Calculated properties

- Si4As2S11 (C2): r²SCAN high-frequency dielectric constant ε_∞ (r2SCAN) 2.89
- tetragonal Pt2Co5Fe (P4/mmm): r²SCAN average volume per atom 12.3 Å3/atom
- orthorhombic C3H3S2I (Cmcm): r²SCAN+D4 average volume per atom 18.5 Å3/atom
- rhombohedral Nb2Hf2N3 (R-3m): r²SCAN G 91.3 GPa, modulus of elasticity 244 GPa
- LiNiFeV2O8 (P-1), element: Li: r²SCAN+U energy above the convex hull with all lithium removed 73 meV per atom
- orthorhombic AgYb (Pnma): r²SCAN net magnetic moment μ 0.00 μ_B/atom
- CaCuO2 (Cmcm): HSE06 E_g (HSE06) 3.52 eV [experimental value: CaCuO2 (P4/mmm): band gap 1.5 eV]
- tetragonal GdCs5S4 (P-42m): PBE net magnetic moment μ 0.70 μ_B/atom
- rhombohedral Na8O9P2 (R-3): r²SCAN average volume per atom 14.1 Å3/atom
- monoclinic AlCsAs2S5 (C2): HSE06 calculated bandgap 3.31 eV
- Ni2BeSi (Imma): r²SCAN average volume per atom 9.8 Å3/atom
- Li2BaSb (P4/nmm): r²SCAN average volume per atom 31.9 Å3/atom